Simulation summary

- pyrochlore La2Sn2O7, Re substituting for Sn, 1 in 8: r2SCAN (remark: doubtful: two programs disagree under PBEsol) largest on-site spin moment 1.797 μB
- (100)-oriented PbFCl-type NdSF surface, d_slab = 5.8 Å: HSE06 largest on-site spin moment 2.974 μB
- HfVS2Se2, two-dimensional (2D) nanosheet: HSE03 largest on-site spin moment 1.536 μB
- Ca6CoNiMn2O12 (space group R32): mBJ (remark: not the ground state) largest on-site spin moment 2.741 μB
- MgCrGaS4 (space group Imma): TASK largest on-site spin moment 3.027 μB
- NbMnAs (niobium manganese arsenide) (space group P-62m), neutral Mn-on-As antisite defect (Mn_As) (next to 3 Mn and 6 Nb), 27-atom supercell: HISS (remark: not the ground state) largest on-site spin moment 4.079 μB
- zirconium(IV) molybdate (space group P-3m1), Zn substitutional on Mo (Zn_Mo), 25% Zn substitution: r2SCAN+D3(BJ) (remark: doubtful) largest on-site spin moment 1.792 μB
- ordered Hf0.5Ti0.5Br3 (space group P-31m): LDA (remark: doubtful) largest on-site spin moment 0.348 μB
- Sc6IrO12 (scandium iridium oxide) (space group R-3): TM largest on-site spin moment 1.598 μB
- Na2NiVF7 (sodium nickel vanadium fluoride) (space group Imma), neutral vanadium-on-Ni antisite defect, 44-atom supercell: r2SCAN (remark: not the ground state) largest on-site spin moment 1.972 μB
- BaSr3S4 (space group Cmmm), neutral S vacancy (next to 2 Ba and 4 Sr), 48-atom cell: HSE06 largest on-site spin moment 0.000 μB
- KGaCr2O8 (potassium gallium chromium oxide) (space group C2/m), neutral O-site vacancy (V_O) (site 1 of 3), 36-atom supercell: PBEsol (remark: doubtful: differences from other cells or methods may come from unequal k-meshes, smearings or other settings) largest on-site spin moment 1.192 μB
- Mn3Co4Pt intermetallic (space group P-4m2), Ga substitutional on Co (Ga_Co) (site 3 of 3), 1-in-16 replacement: r2SCAN (remark: doubtful) largest on-site spin moment 3.955 μB
- (11-20)-oriented CsNiCl3-type rubidium cobalt trichloride surface, d_slab = 13.8 Å: r2SCAN+rVV10 largest on-site spin moment 2.637 μB
- K2NaGaI4 (potassium sodium gallium iodide) (space group P2/m), Se substitutional on I (Se_I) (next to 2 Ga, 3 K and 1 Na), 6.25% Se substitution: r2SCAN (remark: doubtful: the cell's symmetry or starting geometry may have kept it from a lower structure) largest on-site spin moment 0.197 μB
- Rb2LiCrI6 (rubidium lithium chromium iodide) (space group P-3m1), (10-10) surface plane, d_slab = 20.5 Å: r2SCAN largest on-site spin moment 3.194 μB